First-principles data

non-crystalline Al2O3 with 7.2 surface OH groups per square nanometer, acetone adsorbed, 1.11 nm² cell by r2SCAN+rVV10 (remark: not checked against measurements; includes a surface proton's move; one patch of a glass that a learned potential made; the slab has a lower form) => energy change on adsorption of the intact molecule (negative if bound) -1.18 eV
H_i in amorphous InGaZnO4, 168-atom sample no. 8, Fermi level at the conduction band minimum, against ½H2 by HISS (remark: a learned potential made the glass; not checked against measurements) => defect formation energy at the lowest-energy site, q = +1 -0.69 eV, energy of formation at the most favourable site (charge -1, only the hydride included at -1) 0.53 eV, defect formation energy at the lowest-energy site (q = -1, OH beside two trapped electrons) 0.15 eV